| Compound | Space group | Theory | ΔH_f [eV per atom] |
|---|---|---|---|
| Ca6P3Br2Cl | P31m | r²SCAN | -1.82 |